Calculated properties

## intermetallic Ta3Ru (Pm-3n, no. 223)
WC results
remark: doubtful: it includes the strain energy of another functional's geometry
energy of formation: -0.25 eV/atom